r2SCAN run on AlCuNiHf (No. 164) finished: unscreened free-carrier plasma energy ħω_p = 3.68 eV, minimum unscreened ħω_p over polarizations = 2.52 eV, first (lowest) plasmon energy = 15.35 eV, solar absorptance of an opaque sample = 49 %, fraction of daylight transmitted by a 10-nm-thick film = 25 %, hyperbolic bandwidth = 0.00 eV
r2SCAN run on vanadium sesquisulfide (No. 2) finished: bulk-to-shear modulus ratio = 1.35, longitudinal sound velocity v_L = 6.16 km/s, transverse elastic wave velocity v_t = 3.76 km/s, v_m = 4.15 km/s, θ_D = 478 K, theoretical minimum κ_L = 1.1 W/mK
r2SCAN run on CuIrLa₂ (No. 123) finished: La–Ir nearest-neighbor distance = 3.09 angstrom, La–Cu nearest-neighbor distance = 3.19 angstrom
r2SCAN run on Ir₃SrSi₂ (No. 74) finished: G = 99.7 GPa, Young modulus = 254 GPa, Poisson ratio (ν) = 0.27, D_calc = 12 g/cm³, bulk modulus (K) = 185 GPa, universal anisotropy index A^U = 0.08
r2SCAN run on NiY₄Se₂S (No. 10) finished: volume per atom = 23 A^3/atom
r2SCAN run on TaTi₂Ge (No. 123) finished: density of states at the Fermi energy including spin-orbit interaction = 0.77 per eV per atom
r2SCAN run on Ga₃Fe₄V (No. 69) finished: maximum sphere-projected spin moment = 2.22 Bohr magnetons, E(best non-AM order) − E(best AM order) = -139 meV per magnetic atom
r²SCAN+rVV10 run on Mo₆CuTe₆ (No. 12) finished: Fermi-level DOS projected onto Cu 3d orbitals (per eV per Cu atom) = 0.34, Fermi-level DOS projected onto Mo 4d orbitals (per eV per Mo atom) = 0.24, Fermi-level DOS projected onto Te 5s orbitals (per eV per Te atom) = 0.005, Fermi-level DOS projected onto Te 5p orbitals (per eV per Te atom) = 0.38